DFT results

* bare (110) face of NiAl, Al atom (bonded to 3 Cl, and to Ni of the surface) of intact adsorbed AlCl3, coverage 1.08 per nm²: RPBE ΔSCF on r2SCAN+rVV10 geometries (remark: its lab check passed, but had no case like this; its calibration, in a metal, may not carry over) Al 2p3/2 binding energy (referenced to the Fermi level, calibrated to one measured line) 73.88 eV
* bare (110) face of RuAl, surface Al atom (bonded to 6 Ru and 3 Al, and to F of the adsorbate; level with the adsorbate-free surface's top heavy atom) beside reacted CF2 (split into CF (on Ru) and F (on Al)), coverage 1.00 per nm²: r2SCAN ΔSCF on r2SCAN+rVV10 geometries (remark: its lab check passed, but had no case like this; its calibration, in a metal, may not carry over; other products may be lower) Al 2p3/2 binding energy (referenced to the Fermi level, calibrated to one measured line) 72.74 eV
* bare a-Al2O3 surface, surface Al atom (bonded to 5 O; 0.9 Å below the surface's top heavy atom): HSE06 ΔSCF on r2SCAN+rVV10 geometries (remark: one small patch, and a learned potential made the glass; its calibration, in a metal, may not carry over) Al 2p3/2 photoelectron peak position on a vacuum-referenced binding-energy scale calibrated with one experimental line 79.75 eV
* AlN(0001) with 3/4 ML of F (1 ML = one per top-layer Al atom), surface Al atom (bonded to 3 N, and to Cl of the adsorbate; 1.7 Å below the adsorbate-free surface's top heavy atom; one of 2 alike) beside intact adsorbed HfCl4, coverage 1.00 per nm²: r2SCAN ΔSCF on r2SCAN+rVV10 geometries (remark: its lab check passed, but had no case like this; the slab has an unscreened polarization field; the slab's own field lowers the top's lines by roughly 0.55 eV against the substrate's; its calibration, in a metal, may not carry over; a bond of the surface opens) EB(Al 2p3/2) (adsorbate-free surface E_vac = 0, calibrated to one experimental line) 80.36 eV
* bare (111)-oriented aluminum surface, surface Al atom (bonded to 11 Al, and to Mo of the adsorbate; 2.3 Å below the adsorbate-free surface's top heavy atom; one of 2 alike) beside the adsorbed product of the step MoO2Cl* → MoO2* + Cl* (earlier: MoO2Cl2 dissociates at its bond to Cl), coverage 0.91 per nm²: r2SCAN ΔSCF on r2SCAN+rVV10 geometries (remark: its lab check passed, but had no case like this; the product may have lower forms) Al 2p3/2 binding energy (referenced to the Fermi level, calibrated to one measured line) 72.49 eV, Al 2p3/2 BE shift from the substrate signal -0.17 eV, initial-state contribution to the Al 2p3/2 core-level shift relative to the substrate peak -0.27 eV, screening component of the substrate-referenced aluminum 2p3/2 binding-energy shift 0.10 eV
* Si(100)-(2×1), with one OH and one H on each dimer, and every OH on the same side of the row, Al atom (in C2H6Al; bonded to 2 C, and to 2 O of the surface) of reacted AlMe3 (split into C2H7AlO (with OH from the slab, on O) and CH3 (on Si)), coverage 0.85 per nm²: r2SCAN ΔSCF on r2SCAN+rVV10 geometries (remark: its lab check passed, but had no case like this; its calibration, in a metal, may not carry over; other products may be lower) EB(Al 2p3/2) (adsorbate-free surface E_vac = 0, calibrated to one experimental line) 77.60 eV